- WReSe4 (space group Pmmn), sheet, 3 layers: r2SCAN+D3(BJ) cleaving energy 0.49 J/m²
- Sc3Ir2In3 (space group No. 189), (10-10) face, t_film = 19.2 Å: r2SCAN+D3(BJ)-ATM+SOC work function φ 3.53 eV
- Ti5AlPb2 (space group I4/mcm), (101) surface, 4.6 Å film: PBEsol surface energy per unit area 1.57 J/m²
- Au3Ag5In4 (space group P3m1): r2SCAN cell parameter a 3.182 Å, unit-cell edge length c 26.83 Å
- PtAl4Ge (space group No. 123), (101) face, t_film = 3.4 Å: HISS+SOC theoretical bandgap energy 0.00 eV
- Li6S2Se (space group C2/m): DD-PBE0 theoretical max. energy gap near E_F 4.692 eV, theoretical E_LUMO − E_HOMO 4.692 eV
- ordered AlP0.25As0.5Sb0.25 (space group No. 121), (100) face, t_film = 5.7 Å: HSE06 surface energy per unit area 0.51 J/m²
- In2Ga2Al3Sb7 (space group Imm2), Cd substituting for Al (site 1 of 2), 1 in 6: TASK theoretical max. energy gap near E_F 0.969 eV, theoretical E_LUMO − E_HOMO 0.000 eV
- Ti6Ir7Al16 (space group No. 225), neutral vacancy on the Ir sublattice (site 1 of 2), simulation box of 29 atoms: LDA N(E) within ~0.4 eV of E_F 0.486 states/eV per atom
- Mg3Zn3S4Se2 (space group No. 156), Ga at the Zn position (site 2 of 3), 1/12 substitution: LDA (remark: doubtful: the moment doesn't fit the electron count, so bands are partly filled on this k-mesh) total spin moment m_s of the cell 0.738 Bohr magnetons, max. atomic spin moment m_s 0.156 Bohr magnetons
- 2H-niobium disulfide: HSE06+D3(BJ) N(E) within ~0.4 eV of E_F 0.595 states/eV per atom
- Bi3Sb3S4Te5 (space group No. 1), Mg at the Bi position (next to 3 S and 3 Te), 1/6 substitution: LDA (remark: doubtful: it includes the strain energy of another functional's geometry) energy of substitution -1.32 eV
- CdSn3Se4 (space group No. 123): PBEsol K_0 58 GPa
- Ti2Rh9Zn (space group No. 123): r2SCAN N(E) within ~0.4 eV of E_F 0.855 states/eV per atom
- Ba2TiRuO6 (space group P4/mmm), neutral Ti-on-Ru antisite, 40-atom cell: HSE06 N(E) within ~0.4 eV of E_F 0.183 states/eV per atom
- In3Se (space group R-3m), (10-10) surface, 4.5 Å film: HISS theoretical bandgap energy 0.00 eV
- Ti3C2N (space group No. 71), (010) face, t_film = 10.6 Å: r2SCAN work function φ 3.68 eV
- In5GaP6 (space group No. 5), (100) face, t_film = 12.3 Å: r2SCAN electron affinity χ 3.87 eV
- Cu3In (space group I4/mmm): r2SCAN cell volume per atom 13.8 Å3/atom
- ordered NbMoS1.5Se2.5 (space group No. 156), Cr at the Nb position (site 2 of 2), 1/6 substitution: rVV10 cell parameter a 3.365 Å, unit-cell edge length c 25.49 Å, average bond length at the dopant site (6 nearest neighbors) 2.465 Å, change in average atomic volume -1.037 %
- YIrGa (space group No. 62): PBEsol N(E) within ~0.4 eV of E_F 0.580 states/eV per atom
- ZrSnS3Se (space group No. 31), neutral interstitial Zr, simulation box of 24 atoms: r2SCAN (remark: doubtful) total spin moment m_s of the cell 0.256 Bohr magnetons, max. atomic spin moment m_s 0.035 Bohr magnetons
- RhPt2 (space group I41/amd), (001) surface, 5.8 Å film: r2SCAN average nearest-neighbor distance ⟨d_NN⟩ 2.709 Å, distance between the top and bottom atomic planes of the slab 3.769 Å, shortest nearest-neighbor distance 2.708 Å
- delta-WN (space group P-6m2), Mg substituting for W, 1 in 18: r2SCAN cell parameter a 2.862 Å, unit-cell edge length c 2.879 Å, average bond length at the dopant site (6 nearest neighbors) 2.204 Å, change in average atomic volume -0.342 %
- Sr7H12Cl2 (space group No. 174), K at the Sr position (3-fold site), 1/14 substitution: MACE-MPA-0 (machine-learned potential) energy of substitution 0.76 eV
- Nb2VPd9 (space group P4/mmm), neutral Nb vacancy, 24-atom cell: r2SCAN total spin moment m_s of the cell 3.407 Bohr magnetons, max. atomic spin moment m_s 2.027 Bohr magnetons
- Sr2FeTaO6 (space group No. 14): r2SCAN+rVV10 (remark: not the ground state) max. atomic spin moment m_s 4.081 Bohr magnetons
- AgNi3PdSn (space group R3m): PBEsol+DMFT maximum dynamically screened moment of a d shell in the paramagnetic state 0.311 Bohr magnetons, largest instantaneous d-shell magnetic moment 1.007 Bohr magnetons, QP mass enhancement 2.108
- ordered Sr0.5Ca0.5NbO3 (space group No. 121): HSE06 theoretical bandgap energy 0.00 eV
- CuHgInTe3 (space group No. 8), (010) face, t_film = 8.9 Å: HSE06 electron affinity χ 3.77 eV
- BaCoSO (space group No. 11), Cl at the S position, 1/8 substitution: r2SCAN+rVV10 energy of substitution 0.34 eV
- Ga8N3P3Sb2 (space group P1): r2SCAN+SOC N(E) within ~0.4 eV of E_F 0.088 states/eV per atom